Relaxed structures from a DFT study of the gas-phase oxidative addition Rh(C2H4)2(acac) + HF → RhH(C2H4)2(acac)F; acac: acetylacetonate

They can include metastable forms and fragments. Learned potentials proposed many of the starting structures.

A free molecule (9 C, 1 F, 16 H, 2 O and 1 Rh atoms, singlet), relaxed in ωB97X-D3(BJ):
29
pbc="F F F"
Rh 0.453 1.093 -0.661
C 2.686 1.017 -0.809
H 2.969 0.173 -1.444
H 2.988 2.015 -1.136
C 2.277 0.812 0.494
H 2.24 1.648 1.196
H 2.221 -0.199 0.908
C -0.89 1.544 -2.393
H -0.814 0.73 -3.119
H -0.603 2.544 -2.729
C -1.625 1.389 -1.234
H -2.135 0.445 -1.02
H -1.908 2.263 -0.642
C -1.395 -0.127 3.127
H -0.623 0.232 3.825
H -2.208 0.614 3.135
H -1.774 -1.098 3.472
C -0.8 -0.19 1.737
O -0.425 0.915 1.265
C -0.707 -1.454 1.096
H -1.086 -2.309 1.656
C -0.183 -1.73 -0.174
C -0.179 -3.16 -0.667
H -0.607 -3.859 0.062
H 0.856 -3.457 -0.896
H -0.749 -3.217 -1.607
O 0.313 -0.9 -1.009
F 0.614 3.012 -0.382
H 1.095 1.256 -2.054

The reactants' complex (9 C, 1 F, 16 H, 2 O and 1 Rh atoms, singlet), relaxed in ωB97X-D3(BJ):
29
pbc="F F F"
Rh -0.67 -0.456 -0.721
C 0.071 -1.945 -2.028
H 1.164 -1.893 -1.992
H -0.365 -1.868 -3.028
C -0.635 -2.554 -0.989
H -1.635 -2.962 -1.158
H -0.097 -2.98 -0.136
C -2.014 0.151 -2.219
H -1.863 -0.368 -3.17
H -1.939 1.242 -2.266
C -2.721 -0.46 -1.179
H -3.134 -1.465 -1.301
H -3.203 0.153 -0.41
C 2.845 -0.112 1.863
H 3.612 -0.294 1.095
H 3.19 0.671 2.55
H 2.719 -1.056 2.415
C 1.544 0.253 1.194
O 1.086 -0.626 0.372
C 0.939 1.474 1.496
H 1.455 2.11 2.216
C -0.274 1.969 0.965
C -0.773 3.32 1.421
H -1.762 3.194 1.889
H -0.909 3.966 0.541
H -0.093 3.806 2.133
O -1.014 1.382 0.122
F 2.511 -2.721 0.118
H 1.965 -1.932 0.207
